First-principles data

Zn3Ta2O8 in Cmce was studied in PET-OMAD-S (machine-learned potential), where its bulk modulus equals 115 GPa. NaSnP in P3m1 was studied in r2SCAN, where its lattice constant a equals 3.890 Å, its lattice constant c equals 5.875 Å, its density equals 3.725 g/cm³ and its mean distance to the nearest neighbour equals 2.714 Å. Li2AgAl3Te6 in P31m, No. 157 was studied in r2SCAN, where its formation energy equals -0.57 eV/atom. Within PET-OMat-S (machine-learned potential), AgCuMgSiTe4 in I-4, No. 82 is found to have a bulk modulus of 43 GPa. Within PBEsol, AcCuF6 in C2/m, No. 12 is found to have a magnetic moment of 0.00 μB/atom. Al2PtPd in P4/mmm (on the lattice of Mg2PtPd) was studied in WC+SOC, where its density of states within about 0.2 eV of the Fermi level equals 0.428 states/eV per atom and its mean Fermi velocity equals 6.397 10⁵ m/s. ZrCuAg2 in I-4m2, No. 119 was studied in WC, where its density of states within about 0.2 eV of the Fermi level equals 0.791 states/eV per atom and its mean Fermi velocity equals 3.957 10⁵ m/s. AgIrZn2 in I-4m2, No. 119 was studied in PBEsol, where its lowest optical phonon at the zone centre (negative if imaginary) equals 103.9 cm⁻¹. Within LDA, CrFe2ScN in P4/mmm, No. 123 is found to have a density of states within about 0.4 eV of the Fermi level of 1.037 states/eV per atom and a largest spin moment on one atom of 1.353 μB. Within LDA, Cd2Zn3STe4 in R3m is found to have a volume of 27.9 Å³/atom. Within HSE06, K2Mg2AsBi in P4mm, No. 99 is found to have a theoretical band gap of 1.19 eV. Within mBEEF, ZrSi3Ge4 in R3m (remark: doubtful) is found to have an electron effective mass of 0.75 m_e. NaMnSe2 in I-4m2, No. 119 was studied in BEEF-vdW, where its density of states within about 0.2 eV of the Fermi level equals 0.391 states/eV per atom, its mean Fermi velocity equals 3.578 10⁵ m/s, its spin polarisation near the Fermi level equals 100 % and its largest spin moment on one atom equals 3.848 μB. Within r2SCAN, PtAuAgIn in P42/mmc, No. 131 is found to have a resistivity at 300 K of 9.5 μΩ cm. Rb2KTcO4 in I-4, No. 82 (at 7.5 gigapascals) was studied in r2SCAN0, where its theoretical smallest direct gap equals 3.764 eV. Within PBEsol, GePb2C2Sn in P3m1 is found to have an elastic constant C33 of 84.48 GPa, an elastic constant C44 of 3.21 GPa and a Poisson's ratio (Hill average) of 0.402.